Formula; Symmetry; System; Theory; Remark; Result
bixbyite In2O3; Ia-3; Mo on In's site, charge +1, spin 1, on the In site with 6 O at a mean 2.19 Å, about C2 symmetry, nucleus: In with 6 O at 2.17 to 2.26 Å, 3.82 Å from the atom with the most spin, mean of 2 alike; HSE06 hybrid DFT; -; "¹¹⁵In nuclear quadrupole coupling constant 156 MHz; EFG asymmetry (Vxx − Vyy)/Vzz 0.39; spin density integrated over the atom's Voronoi cell 0.002 electrons; s contribution to the site's PAW-sphere spin magnetisation 0.001 electrons; site-projected net spin of p character (PAW sphere) 0.001 electrons"
bilayer of ZrSSe (S-Zr-Se from the bottom) in AbC CaB stacking; -; sites lettered from the bottom, anions in capitals; HSE06-D3(BJ) on r2SCAN+rVV10 geometries; "not checked against measurements; sensitive to the layer spacing, which this method didn't relax"; ΔE_stack vs. AbC AbC 127.13 meV per unit cell
β-Si3N4(0001) with 6.0 NH2 and 6.0 NH per nm²; -; "C atom (in a molecule with no bond to the surface; bonded to 2 H, O and C; one of 4 alike) of intact adsorbed Si(OEt)4, coverage 0.67 per nm²"; r2SCAN+rVV10; -; "shortest C–H bond length 1.09 Å; longest C–H bond 1.10 Å; interatomic distance between bonded C and O atoms 1.44 Å; d(C–C) 1.51 Å; height above the topmost non-hydrogen atom of the adsorbate-free surface 2.7 Å"
α-Al₂O₃; R-3c; Si replacing Al paired with Si replacing Al (SiAl–SiAl), charge -1, spin 1/2, about C3 symmetry, nucleus: Al with 6 O at 1.89 to 1.97 Å, 2.85 Å from the atom with the most spin; r2SCAN on HSE06 geometries; this charge is never the stable one; "quadrupole coupling constant CQ(²⁷Al) 1.04 MHz; spin density integrated over the atom's Voronoi cell 0.045 electrons"
amorphous oxide of In and Ga in the atomic ratio 1:2; -; "In atom (with a share of the trapped electrons; neighbours O at 2.13 and 2.17 Å; nearest metal Ga at 2.98 Å; 1.79 Å from the defect) at an O vacancy (charge 0; the missing O was bonded to 2 In and 2 Ga; nearest metals In at 1.8 Å, Ga at 2.1 Å, Ga at 2.1 Å, In at 2.6 Å and Ga at 3.3 Å)"; HSE06 on r2SCAN geometries; "such values missed their lab check, which had only other elements; a learned potential made the glass"; "¹¹⁵In NMR quadrupolar coupling parameter C_Q -497 MHz; electric-field-gradient (EFG) asymmetry η 0.78"
Hf₀.₅Zr₀.₅O₂ in the polar orthorhombic Pca2_1 structure with Mg replacing 3.12% of the cations and O vacancies on 1.56% (compensating) and 1.56% (uncompensated) of the O sites; -; stress-free, one quasi-random Zr16Hf15MgO62 cell; r2SCAN+rVV10; -; "average volume per cation 33.39 Å³; mean polar displacement of the anions from their fluorite sites 0.270 Å"
amorphous oxide of In and Zn in the atomic ratio 1:5; -; "Zn atom (with a share of the trapped electrons; neighbours O at 1.95, 1.95 and 2.03 Å; nearest metal Zn at 2.69 Å; 2.57 Å from the defect) at interstitial H (charge -1; as a hydroxyl; nearest metals Zn at 2.4 Å, Zn at 2.6 Å, Zn at 2.7 Å, Zn at 2.9 Å and Zn at 3.0 Å)"; LAK ΔSCF on r2SCAN geometries; "not checked against measurements; a learned potential made the glass; it may ionize in a larger cell; metals trap two of the electrons, and in HSE06 such forms are almost never as stable as charge +1; without the cell's charged background, about 0.2 eV higher per unit of positive charge"; Zn 2p BE shift vs. mean Zn BE of the defect-free film -0.42 eV
clean Pt(111); -; ordered monolayer of the sulfonic acid C10H5F17O3S (R-SO3H → RSO3* + ½ H2, R = 1H,1H,2H,2H-perfluorodecyl); r2SCAN+rVV10 on rev-vdW-DF2 geometries; "not checked against measurements; a small difference, which magnifies errors"; reaction energy per additional molecule as coverage goes from 2.50 to 3.00 nm⁻² (negative if favourable) -2.2 eV
amorphous In-Zn oxide (In:Zn = 2:1); -; "Zn atom (bonded to 4 O; 3.91 Å from the defect) at an O vacancy holding one H (charge +1; as H on metal; the missing O was bonded to 3 In; nearest metals In at 2.0 Å, In at 2.3 Å, In at 3.4 Å, In at 3.6 Å and In at 3.8 Å)"; HSE06 on r2SCAN geometries; "such values missed their lab check; a learned potential made the glass"; C_Q (e²qQ/h) of ⁶⁷Zn 23.5 MHz
the reaction C2H2* → 2 CH* on Si-terminated Mo3Si(110) precovered with 11.8 N per nm²; -; 1.35 nm² cell; RPBE//rev-vdW-DF2; "not checked against measurements; the surface itself rearranges; the layer rearranges into a higher form than its reference, and a lower one may exist; the layer has a lower arrangement that the search missed; may include a further rebuilding of the surface"; ΔE_rxn (species adsorbed separately) -0.91 eV
C; Fd-3m; substitutional Cd (CdC), net spin 3 μB at charge +1 and 2 μB at charge 0; HISS; such values missed their lab check; "emission FWHM at 0 K for electron capture in charge state +1 0.21 eV; FWHM at 0 K of the luminescence from hole capture by a centre of charge 0 0.21 eV"
gallium antimonide GaSb; -; I replacing Sb (ISb); DD-RSH-CAM; -; "nearest-neighbour I–Ga distance, charge state 0 2.74 Å; iodine displacement from the lattice site in the 0 charge state 1.01 Å; nearest-neighbour I–Ga distance, charge state -2 2.69 Å; iodine displacement from the lattice site in the -2 charge state 1.58 Å"